{"compound": "CCuF3O3S", "space_group": "R-3, #148", "method": "HSE06+D3(BJ)", "me* [mₑ]": 1.05}
{"compound": "Au2S3Si", "space_group": "Cc, #9", "method": "DFT (r2SCAN)", "me* [mₑ]": 0.44}
{"compound": "Ba2TiPdO6", "space_group": "Fm-3m", "method": "HLE17", "remark": "doubtful", "me* [mₑ]": 0.32}
{"compound": "Al5As5GaP", "space_group": "P3m1, #156", "method": "SCAN", "remark": "doubtful", "me* [mₑ]": 0.14}
{"compound": "AlAsGa2P2", "space_group": "Cm, #8", "method": "TASK", "remark": "doubtful", "me* [mₑ]": 0.35}
{"compound": "Au2CdSe4Si", "space_group": "I-42m, #121", "method": "LMBJ", "me* [mₑ]": 0.07}
{"compound": "Br2Cl2HgNa2", "space_group": "Cmmm, #65", "method": "BEEF-vdW", "me* [mₑ]": 0.42}
{"compound": "Rb4AuBr2Cl", "space_group": "P2/m", "method": "DFT (LDA)", "remark": "doubtful", "me* [mₑ]": 0.55}
{"compound": "rock-salt KCl", "space_group": "Fm-3m", "system": "on the lattice of TlCl", "method": "WC", "me* [mₑ]": 0.45, "experimental value": "unstrained KCl (Fm-3m): electron mass = 0.9 m_e (polaron mass, approximate, cyclotron resonance)"}
{"compound": "BaCaSe4Sr2", "space_group": "P2/m, #10", "method": "mBEEF", "remark": "doubtful", "me* [mₑ]": 0.44}
{"compound": "IK2O6Y", "space_group": "Fm-3m, #225", "method": "TASK", "me* [mₑ]": 0.54}
{"compound": "Ge2P6SiZn3", "space_group": "C2, #5", "method": "DFT (LDA)", "me* [mₑ]": 0.18}
{"compound": "CdOSrTe", "space_group": "P6_3mc, #186", "method": "DFT (r2SCAN)", "me* [mₑ]": 0.22}
{"compound": "CaH6RuSr", "space_group": "F-43m, #216", "method": "DFT (LDA)", "me* [mₑ]": 0.66}
{"compound": "Al3As5GaSc", "space_group": "Imm2, #44", "method": "DFT (PBEsol)", "remark": "doubtful", "me* [mₑ]": 1.42}
{"compound": "MgP3SbSn2Zn", "space_group": "P1, #1", "method": "DFT (PBEsol)", "me* [mₑ]": 0.06}
{"compound": "FH2K2Na", "space_group": "Cmcm, #63", "method": "DFT (r2SCAN)", "me* [mₑ]": 0.94}
{"compound": "IrLiS2", "space_group": "P6_3/mmc, #194", "method": "v2-sregTM", "me* [mₑ]": 0.44}
{"compound": "Ba2BiO6Sc", "space_group": "Fm-3m, #225", "method": "rMS-RPBEl", "remark": "doubtful", "me* [mₑ]": 0.54}
{"compound": "Ca2InSbO6", "space_group": "C2/m", "method": "DFT (LDA)", "me* [mₑ]": 0.38}
{"compound": "sodium thioantimonate (Na3SbS4)", "space_group": "P-43m, #215", "method": "hybrid DFT (HSE06)", "me* [mₑ]": 0.41}
{"compound": "AgI4Rb2Tl", "space_group": "P2/m, #10", "method": "WC", "me* [mₑ]": 0.60}
{"compound": "Ge4S3Se", "space_group": "Pm, #6", "method": "r2SCAN+rVV10", "remark": "doubtful", "me* [mₑ]": 0.30}
{"compound": "Mg3Se2Te3Zn2", "space_group": "Imm2, #44", "method": "hybrid DFT (HSE06)", "me* [mₑ]": 0.18}
{"compound": "CdHgTe6Zn4", "space_group": "P3m1, #156", "method": "DFT (LDA)", "me* [mₑ]": 0.05}
{"compound": "Mg2CdHgS2Se2", "space_group": "Pmm2", "method": "mBEEF", "me* [mₑ]": 0.20}
{"compound": "BiLaNi", "space_group": "F-43m, #216", "method": "AM05", "me* [mₑ]": 0.46}
{"compound": "BaMgO6Pt2", "space_group": "Amm2, #38", "method": "DFT (r2SCAN)", "me* [mₑ]": 1.50}
{"compound": "Be4CdTe5", "space_group": "I-4m2, #119", "method": "DFT (r2SCAN)", "me* [mₑ]": 0.38}
{"compound": "Au2BaHfSSe3", "space_group": "P1, #1", "method": "AM05", "me* [mₑ]": 0.60}
{"compound": "AsSbSr2Zn", "space_group": "P2_1/m, #11", "method": "DFT (PBEsol)", "remark": "doubtful: the gap is so narrow that the bands may be inverted", "me* [mₑ]": 0.50}
{"compound": "SrSWO6", "space_group": "P3", "method": "DFT (PBEsol)", "me* [mₑ]": 1.76}